Simulation summary

RPBE//rev-vdW-DF2 run on CH₃NHCH on Ni-terminated δ-Ni₂Si(100), indexed with b < a < c (remark: the same calculation in rev-vdW-DF2 missed its lab check) finished: formation energy (against CH4(g), NH3(g) and H2(g)) = 2.81 eV
optB88-vdW//rev-vdW-DF2 run on IrCl(CO) adsorbate on IrSi(011) with Si termination, indexed with axes b < a < c (remark: the same calculation in rev-vdW-DF2 missed its lab check; some starts fell apart, so it may be short-lived) finished: formation energy (against Ir(s), CH4(g), H2O(g), HCl(g) and H2(g)) = 0.29 eV
DD-PBE0 run on interstitial F in amorphous In-Ga-Zn oxide (In:Ga:Zn = 3:2:1), at a site where it rests at charge -1 as a fluoride ion, with F bonded to Zn at 2.09 Å, In at 2.15 Å, In at 2.34 Å, Fermi level at the conduction band minimum, against ½F2 (remark: a learned potential made the glass; not checked against measurements; one site in one model) finished: formation energy (charge -1) = -3.51 eV
rev-vdW-DF2 run on atomic O adsorbed on Sc/Si-terminated ScSi(010) (axes c < a < b) (remark: this method missed its lab check; the program warned about an electronic state) finished: formation energy (against H2O(g) and H2(g)) = -1.57 eV
HSE06 (relaxed in HSE06) run on a-In-Ga-O (In:Ga = 1:5) containing an O_i defect, peroxide configuration when the defect charge is 0, one O coordinated to Ga at 1.97 and 2.01 Å, the other to Ga at 1.92 and 2.02 Å, Fermi energy at the conduction band edge, relative to ½O₂ (remark: a learned potential made the glass; not checked against measurements, and a related check on crystals missed; one site in one model) finished: formation energy (charge 0) = 0.98 eV, formation energy (charge -1) = 0.36 eV, formation energy (charge -2) = -1.62 eV
rev-vdW-DF2 run on Si(CH3)(N(C(CH3)(NCH3))(CH3)) adsorbed on Cu(111) (remark: this method missed its lab check) finished: formation energy (against CH4(g), NH3(g), SiH4(g) and H2(g)) = 3.54 eV
DFT-HSE06 run on V_O near the nitrided SiO₂/polar-face 4H-SiC interface, 5.5 Å into the amorphous SiO2 from interface 1, the Si face, (0001), of 4H-SiC against nitrided SiO2, at a site bonded to 2 Si, Fermi level at the VBM of 4H-SiC, against O2 molecules (remark: one site in one model; not checked against measurements) finished: formation energy (charge 0) = 5.77 eV
DFT-HSE06 run on F occupying the oxygen site in amorphous 2:1:2 In-Ga-Zn oxide, O site, pre-defect bonds 1.82/1.85 Å to Ga and 1.98 Å to Zn, E_F = E_C, vs. ½F₂ and ½O₂ (remark: a learned potential made the glass; not checked against measurements; one site in one model) finished: formation energy (charge +1) = -0.84 eV
optB88-vdW//rev-vdW-DF2 run on CCHCHCCHCHCH2CO adsorbed on Rh(211) (remark: the same calculation in rev-vdW-DF2 missed its lab check) finished: formation energy (against CH4(g), H2O(g) and H2(g)) = 7.23 eV
RPBE//rev-vdW-DF2 run on atomic O adsorbed on Si-terminated hexagonal MoSi2(10-11) (remark: the same calculation in rev-vdW-DF2 missed its lab check) finished: formation energy (against H2O(g) and H2(g)) = -0.70 eV
DFT-HSE06 run on N on O's site in amorphous In-Ga oxide (In:Ga = 1:1), at an O site originally bonded to Ga at 1.98 Å, Ga at 2.04 Å, In at 2.16 Å, In at 2.54 Å, Fermi level at the conduction band minimum, against ½N2 and ½O2 (remark: a learned potential made the glass; not checked against measurements, and a related check on crystals missed; a single hole may be bound too weakly; one site in one model) finished: formation energy (charge 0) = 4.76 eV
rev-vdW-DF2 run on Co(CH3NC(CH3)NCH2) adsorbed on Co/Si-terminated CoSi(100) precovered with 6.8 SiCl per nm², simulation cell of 1.17 nm² in the surface plane (remark: this method missed its lab check on clean surfaces; the layer has a lower arrangement that the search missed) finished: formation energy (against Co(s), CH4(g), NH3(g) and H2(g)) = 4.22 eV
r2SCAN+rVV10//rev-vdW-DF2 run on W(110) with adsorbed cyclo-CCHCHCHCH (remark: the same calculation in rev-vdW-DF2 missed its lab check) finished: formation energy (against CH4(g) and H2(g)) = 4.36 eV
DFT-r2SCAN run on interstitial H near the interface of SiO2 on Si(001) under 1.5% biaxial compression, 8.3 Å into the Si from interface 1, bonded to 2 Si at charge +1, bonded to 1 Si at charge -1, Fermi level at the VBM of Si, against H2 molecules (remark: one site in one model; not checked against measurements) finished: formation energy (charge +1) = 1.20 eV, formation energy (charge 0) = 1.69 eV, formation energy (charge -1) = 2.09 eV
optB88-vdW//rev-vdW-DF2 run on CH adsorbate on the Si termination of TiSi(210) (axis convention b < c < a) (remark: the same calculation in rev-vdW-DF2 missed its lab check) finished: formation energy (against CH4(g) and H2(g)) = 1.17 eV
r2SCAN+rVV10//rev-vdW-DF2 run on Ru(C₂H₅)Cl₃/Ru(0001) adsorption system (remark: the same calculation in rev-vdW-DF2 missed its lab check) finished: formation energy (against Ru(s), CH4(g), HCl(g) and H2(g)) = -2.53 eV
RPBE//rev-vdW-DF2 run on TiNBr₃ adsorbed on TiN(100) exposing both N and Ti atoms (remark: the same calculation in rev-vdW-DF2 missed its lab check) finished: formation energy (against Ti(s), HBr(g), NH3(g) and H2(g)) = -4.97 eV
HSE06 (relaxed in HSE06) run on a-In-Zn-O (In:Zn = 5:1) containing an O_i defect, at a site where it rests at charge 0 as a peroxide ion, with O bonded to In at 2.19 Å, In at 2.20 Å, In at 2.64 Å, and O bonded to In at 2.13 Å, In at 2.29 Å, Fermi level at the conduction band minimum, against ½O2 (remark: a learned potential made the glass; not checked against measurements, and a related check on crystals missed; one site in one model; includes a lasting rearrangement of the glass) finished: formation energy (charge 0) = 0.75 eV
rev-vdW-DF2 run on AlH(CH₃)₂I on the Al-terminated (110) surface of Al₃Ta (remark: this method missed its lab check) finished: formation energy (against Al(s), CH4(g), HI(g) and H2(g)) = -1.31 eV
HISS run on (N₂)_i in amorphous In–Ga–Zn–O (In:Ga:Zn = 1:4:1), site next to a void, relaxing at q = 0 to an N₂ molecule with no N–metal bonds, Fermi level at the CBM, referenced to gas-phase N₂ (remark: a learned potential made the glass; not checked against measurements; without dispersion; one site in one model) finished: formation energy (charge 0) = 1.90 eV
DD-PBE0 run on O_i in a-In-Ga-Zn-O (In:Ga:Zn = 4:2:3), at a site where it rests at charge 0 as a peroxide ion, with O bonded to In at 2.12 Å, In at 2.20 Å, In at 2.55 Å, and O bonded to Zn at 1.94 Å, In at 2.18 Å, Ga at 2.23 Å, Fermi level at the conduction band minimum, against ½O2 (remark: a learned potential made the glass; not checked against measurements, and a related check on crystals missed; one site in one model; includes a lasting rearrangement of the glass) finished: formation energy (charge -2) = -1.53 eV
optB88-vdW//rev-vdW-DF2 run on CH₃C(CH₃)N* on NiSi(010) (Ni/Si termination, cell with b < a < c) (remark: the same calculation in rev-vdW-DF2 missed its lab check) finished: formation energy (against CH4(g), NH3(g) and H2(g)) = 1.44 eV
rev-vdW-DF2 run on CCCCC on the Si-terminated (101̄2) surface of NbSi₂ (remark: this method missed its lab check) finished: formation energy (against CH4(g) and H2(g)) = 7.75 eV
HSE06 (relaxed in HSE06) run on interstitial molecular N₂ in amorphous InGaZnO₄ quenched at 3 K/ps, site next to a void, relaxing at q = 0 to an N₂ molecule with no N–metal bonds, Fermi level at the CBM, referenced to gas-phase N₂ (remark: a learned potential made the glass; not checked against measurements; without dispersion; one site in one model) finished: formation energy (charge 0) = 1.66 eV